Calculated properties

Compound  Space group  System  Method  Remark  Result
yttrium uranium oxide YUO$_{4}$  I4$_{1}$/amd  point defect $\mathrm{Pa_{U}}$, 1 of 4 replaced  PBEsol  doubtful  density of states within about 0.4 eV of the Fermi level 0.692 states/eV per atom; spin polarisation near the Fermi level 78.55 %
A15 Nb$_{3}$Si  Pm-3n  -  LDA  -  density of states within about 0.4 eV of the Fermi level 1.102 states/eV per atom
intermetallic RuRh$_{2}$Co$_{2}$Al$_{5}$  P2/m  -  r2SCAN  -  density of states within about 0.4 eV of the Fermi level 0.240 states/eV per atom; energy of mixing from Ru3Co2Al5 and Rh3Co2Al5 in the P2/m structure -26.73 meV/atom
Ta5Mo3  I4mm  Zr substituting for Ta (site 1 of 4), 1 in 20  PBEsol  -  density of states within about 0.4 eV of the Fermi level 0.913 states/eV per atom